Simulation summary

## hexagonal Zr3Co2PtAl3(10-10) (#189), film thickness 18.0 Å
r2SCAN-L results
remark: doubtful: it includes the strain energy of another functional's geometry
surface energy γ: 2.14 J m⁻²

## La3NTeSe (P21/m), (010) surface, 6.3 Å film
GGA-PBEsol results
surface energy γ: 0.91 J m⁻²